First-principles data

Formula & Case & Method & Remark & Result \\
\hline
low-cristobalite SiO2(101) (single-silanol coverage: 4.9 nm⁻²) & band of the symmetric C-H stretch of CH3 bonded to Si (3 modes per cell) at the reacting site after the step Hf-O-H* + SiMe3(NMe2) → Hf-O-SiMe3* + HNMe2 (earlier: HfCl4 binds at O-H and loses Cl as HCl, then H2O replaces the grafted group's Cl with OH, releasing HCl (three times)), slab model with a cell area of 1.6 nm² & PBEsol & another conformer than in r2SCAN+rVV10; the product may have lower forms & mean length of the stretching bonds 1.104 Å \\
β-Si3N4(0001) with 6.0 NH2 and 6.0 NH per nm² & band of the antisymmetric N-H stretch of hydrogen-bonded NH2 bonded to Hf and Si (one mode per cell) at the reacting site before the step N-HfCl3* + N2H4 → N-HfCl2(NHNH2)* + HCl (earlier: HfCl4 binds at N-H and loses Cl as HCl), 1.5 nm² cell & r2SCAN+rVV10 & - & mean length of the stretching bonds 1.019 Å; Cartesian force constant between the bond's two atoms (along the bond) 38.7 eV/Å²; hydrogen-bond length from H to N 2.11 Å \\
Si(100)-p(2×2) (clean, buckled dimers) & band of the N-C stretch of CH3 bonded to N (mixed with the C-C stretch of CH3 bonded to C; the lower in wavenumber of 2 such; 3 modes per cell) at the reacting site after the step Hf(NEtMe)4 → Hf(NEtMe)3* + NEtMe*, slab model with a cell area of 1.2 nm² & rev-vdW-DF2 & the product may have lower forms & mean length of the stretching bonds 1.468 Å \\
a-HfO2 (6.7 OH/nm²) & band of the symmetric Hf-O stretch of OH bonded to two Hf (mixed with the Hf-O stretch of OH bonded to Hf; one mode per cell) at the reacting site before the step O-H* + MoO2Cl2 → O-MoO2Cl* + HCl, slab model with a cell area of 1.2 nm² & rev-vdW-DF2 & one small patch, and a learned potential made the glass & mean length of the stretching bonds 2.123 Å \\